Calculated properties

crystal  space group  functional  calculated band-gap energy [eV]
CuY2ScN  P4/mmm  HSE06 hybrid DFT  0.00
ordered Rb0.5Cs0.5ZnAs  P-3m1  DFT (PBEsol)  0.33